Calculated properties

Si(111)-2×2 with adatoms plus rest atoms, clean, surface Si atom (bonded to 3 Si, and to N of the adsorbate; 1.1 Å below the adsorbate-free surface's top heavy atom) beside intact adsorbed pyridine, adsorbed at an areal density of 0.65/nm²
functional: HSE06 ΔSCF on r2SCAN+rVV10 geometries
remark: the real surface's full reconstruction is left out
Si 2p3/2 BE (vs. E_vac of the adsorbate-free surface, one-point calibration to experiment): 104.86 eV
Si 2p3/2 binding energy shift relative to the substrate peak: 0.76 eV